At the vdW-DF-C09 level, rhombohedral TaNb₆N₇ (R-3m) shows a calculated energy band gap of 0.00 eV.